gas-phase dissociative electron attachment e⁻ + CoCl2(OMe2) → CoCl(OMe2)⁻ (as loosely held pieces) + Cl
functional: r2SCAN-D4//ωB97X-D3(BJ)
remark: not checked against measurements
thermochemical threshold energy at 0 K: 3.35 eV

electron-induced dipolar dissociation of gaseous SbBr<sub>2</sub>(NH<sub>2</sub>) into Br⁻ and SbBr(NH<sub>2</sub>)⁺
functional: r2SCAN-D4//ωB97X-D3(BJ)
remark: not checked against measurements
thermochemical threshold energy at 0 K: 6.85 eV

the gas-phase dissociative electron attachment e⁻ + GeHF2Cl → GeF2Cl⁻ + H
functional: ωB97M-V//ωB97X-D3(BJ)
remark: not checked against measurements
thermochemical threshold energy at 0 K: -0.39 eV

gas-phase dissociative electron attachment e⁻ + BMe2(NEtMe) → BMe(NEtMe)⁻ + CH3
functional: ωB97M-V//ωB97X-D3(BJ)
remark: not checked against measurements
thermochemical threshold energy at 0 K: 4.48 eV

gas-phase dissociative electron attachment e⁻ + SnMe(vinyl) → SnMe + C2H3⁻
functional: PBE0-D3(BJ)//ωB97X-D3(BJ)
remark: not checked against measurements
thermochemical threshold energy at 0 K: 2.19 eV

the gas-phase dissociative ionization e⁻ + MoOCl(NMe2) → MoO(NMe2) + Cl⁺ + 2 e⁻
functional: CCSD(T)//ωB97X-D3(BJ)
remark: not checked against measurements; some of this molecule's thresholds have a large triples correction; a ground state's spin is unsure
thermochemical threshold energy at 0 K: 17.32 eV

the gas-phase ion-pair formation e⁻ + MoI3 → MoI2⁺ + I⁻ + e⁻
functional: CCSD(T)//ωB97X-D3(BJ)
remark: not checked against measurements
thermochemical threshold energy at 0 K: 7.68 eV

gas-phase dissociative electron attachment e⁻ + AlHMeCl → AlHMe + Cl⁻
functional: PBE0-D3(BJ)//ωB97X-D3(BJ)
remark: not checked against measurements
thermochemical threshold energy at 0 K: 1.56 eV

the gas-phase dissociative ionization e⁻ + Si(SiH3)Cl → SiCl⁺ + SiH3 + 2 e⁻
functional: ωB97M-V//ωB97X-D3(BJ)
remark: not checked against measurements
thermochemical threshold energy at 0 K: 9.59 eV

gas-phase EI fragmentation MoClBr<sub>4</sub> + e⁻ → [MoBr<sub>4</sub>]⁺ + Cl + 2e⁻
functional: ωB97M-V//ωB97X-D3(BJ)
remark: not checked against measurements
thermochemical threshold energy at 0 K: 10.30 eV

the gas-phase dissociative ionization e⁻ + iPr-fmd → CH3CHNCHNCH(CH3)2⁺ + CH3 + 2 e⁻, parent molecule: the neutral radical of the N,N'-diisopropylformamidinato ligand
functional: ωB97M-V//ωB97X-D3(BJ)
remark: not checked against measurements
thermochemical threshold energy at 0 K: 9.50 eV

dissociative electron attachment to gas-phase CF<sub>3</sub>NF<sub>2</sub> yielding rearranged NF<sub>2</sub>CF<sub>2</sub>⁻ and F, parent molecule: pentafluoromethylamine
functional: ωB97M-V//ωB97X-D3(BJ)
remark: not checked against measurements
thermochemical threshold energy at 0 K: 0.08 eV